Computed values

CdSiO3 (P21/c), -1% uniaxial strain along [010] by DFT-r2SCAN -> lowest zone-centre optic mode frequency (negative when imaginary) 39.94 cm⁻¹